{"formula": "Ta6NbC7", "sg": "Immm", "case": "+2% biaxial strain in the (010) plane, other dimensions held", "xc": "PET-OMat-S (machine-learned potential)", "energy relative to the unstrained cell [meV/atom]": 20.28, "mean in-plane stress, positive in tension [GPa]": 13.64}
{"formula": "Ga", "sg": "Cmce", "case": "+1.6% uniaxial strain along [010]", "xc": "MACE-MPA-0 (machine-learned potential)", "energy relative to the unstrained cell [meV/atom]": 0.762, "uniaxial stress, positive in tension [GPa]": 0.781}
{"formula": "Al1 In2 Sb3", "sg": "I-4m2, #119", "case": "(001)-plane biaxial strain: +1%", "xc": "r2SCAN", "energy relative to the unstrained cell [meV/atom]": 1.452, "mean in-plane stress, positive in tension [GPa]": 0.689}
{"formula": "In1 Pt1 Sn1", "sg": "F-43m, #216", "case": "[001] axis strained by +3.6%, remaining dimensions unchanged", "xc": "PET-MAD-S 1.6 (machine-learned potential)", "energy relative to the unstrained cell [meV/atom]": 9.983, "uniaxial stress, positive in tension [GPa]": 3.920}
{"formula": "Al3 Au2 Co2 In3", "sg": "Pm, #6", "case": "(001)-plane biaxial strain: +2.4%", "xc": "MACE-MPA-0 (machine-learned potential)", "energy relative to the unstrained cell [meV/atom]": 10.13, "mean in-plane stress, positive in tension [GPa]": 3.687}
{"formula": "Ca1 F2 Hf1 O2", "sg": "R3m, #160", "case": "uniaxial strain ∥ [11-20]: -2.4%", "xc": "PET-OMAD-S (machine-learned potential)", "energy relative to the unstrained cell [meV/atom]": 3.370, "uniaxial stress, positive in tension [GPa]": -3.750}
{"formula": "B2 NiAl", "case": "(111)-plane biaxial strain: -1.6%", "xc": "EAM (force field)", "energy relative to the unstrained cell [meV/atom]": 6.865, "mean in-plane stress, positive in tension [GPa]": -6.220}
{"formula": "TiRuIrAl", "sg": "P4mm", "case": "+3% uniaxial strain along [001], other dimensions held", "xc": "PBE", "remark": "doubtful", "energy relative to the unstrained cell [meV/atom]": 14.94}
{"formula": "In3GaO6", "sg": "R3", "case": "-1.6% biaxial strain in the (0001) plane", "xc": "MACE-MPA-0 (machine-learned potential)", "energy relative to the unstrained cell [meV/atom]": 6.352, "mean in-plane stress, positive in tension [GPa]": -5.220}
{"formula": "Hf3 S6 Se2 Sn1", "case": "nanosheet, +0.75% in-plane biaxial strain", "xc": "MACE-MPA-0+D3(BJ) (machine-learned potential)", "energy relative to the unstrained cell [meV/atom]": 1.210, "mean in-plane stress, positive in tension [N/m]": 0.632}
{"formula": "Heusler TiFe2Sn", "sg": "Fm-3m", "case": "+2.25% shear strain between [001] and [110]", "xc": "PET-OMat-S+D3(BJ) (machine-learned potential)", "energy relative to the unstrained cell [meV/atom]": 2.520, "shear stress [GPa]": 2.711}
{"formula": "Ga1 In1 O6 Sc2", "sg": "P-3m1, #164", "case": "(0001)-plane biaxial strain: +2%", "xc": "SevenNet-0 (machine-learned potential)", "energy relative to the unstrained cell [meV/atom]": 11.25, "mean in-plane stress, positive in tension [GPa]": 6.880}